Computed values

| Crystal | Symmetry | Functional | Volume [Å³/atom] |
|---|---|---|---|
| Ca₂NiIr₃ | R-3m | r2SCAN | 17.1 |